DFT results

| Formula | Symmetry | Theory | Result |
|---|---|---|---|
| antiperovskite InLu3N | - | r2SCAN meta-GGA | r2SCAN square-wire resistivity ρ (w = 8 nm, T = 300 K) 51.9 uOhm cm |
| Pd3TeO6 | C2/m | HSE06 hybrid DFT | theoretical smallest valence-to-conduction band separation at the same k-point 1.69 eV |